First-principles data

According to r2SCAN+rVV10 with HSE06 band edges, a Pt (111) (Fm-3m)/KNdTe₂ (10-14) (R-3m) Schottky contact (remark: this method failed a lab check: a barrier's change between two metals on one substrate; 4f levels left out) has a Schottky barrier Φ_n of 0.74 eV and a Schottky barrier Φ_p of 0.85 eV.

According to r2SCAN, the ZnO (000-1)–CuZn interface has an interfacial energy per unit area (γ_int) of 1.10 J/m².